Simulation summary

[DFT (r2SCAN)] tetragonal Be₂Pt₃Fe [P4/mmm, tetragonal]: bulk modulus = 224 GPa
[DFT (r2SCAN)] orthorhombic BeMg₃S₄ [Pmn2₁, orthorhombic]: bulk modulus = 67 GPa
[DFT (r2SCAN)] monoclinic SnAl₆Ba₂Te₁₂ [C2, monoclinic]: bulk modulus = 20 GPa
[r2SCAN+U] monoclinic Cu₂Pb₂Tl₂GeSiO₈ [P2₁, monoclinic]: bulk modulus = 18 GPa